DFT results

monoclinic TaVMo2 (space group C2/m) was studied in DFT-PBEsol, where its volume equals 15.3 Å³/atom.
Within DFT-PBEsol, monoclinic NaAuBaTeSe (space group P2) (uniaxial strain ε = -0.8% along [010]) is found to have a volume of 31.7 Å³/atom.